With r2SCAN+rVV10, we obtain for ordered Ba₀.₂Ca₀.₈Se (No. 166) a density of 4.16 g/cm³, an energy above competing phases of 28 meV/atom and a cohesive energy of 4.78 eV/atom.
With DFT-PBEsol, we obtain for LiCaPO4 (P31c) a density of 2.90 g/cm³.
With DFT-r2SCAN, we obtain for TaAlO₄ (No. 13) a density of 7.50 g/cm³, an energy above competing phases of 9 meV/atom and a cohesive energy of 7.02 eV/atom. In the lab, TaAlO4 (alumotantite, Pbcn) shows a density of 7.47 g/cm³.
With DFT-r2SCAN, we obtain for Ti₄GeB₄N (No. 187) a density of 5.21 g/cm³, an energy above competing phases of 63 meV/atom, a cohesive energy of 6.35 eV/atom and a states at Fermi level of 0.43 per eV per atom.